Within HSE06 on r2SCAN geometries, an In atom (bonded to 5 O; 3.87 Å from the defect) at an O vacancy holding one H (charge +1; as H on metal; the missing O was bonded to 2 In and 1 Ga; nearest metals Ga at 1.9 Å, In at 2.3 Å, In at 2.6 Å, Zn at 2.8 Å and In at 3.1 Å) in amorphous InGaZnO4 generated with a cooling rate of 270 K/ps (remark: such values missed their lab check, which had only other elements; a learned potential made the glass) is found to have an indium-115 quadrupolar coupling C_Q of -113 MHz. An In atom (bonded to 6 O; 3.96 Å from the defect) at an O vacancy holding one H (charge +1; as H on metal; the missing O was bonded to 3 In; nearest metals In at 1.9 Å, In at 2.2 Å, In at 2.8 Å, In at 3.3 Å and In at 3.6 Å) in amorphous phase of In-Ga-Zn-O with 10:1:1 cation stoichiometry was studied in LAK on r2SCAN geometries (remark: such values missed their lab check, which had only other elements; a learned potential made the glass), where its indium-115 quadrupolar coupling C_Q equals 162 MHz.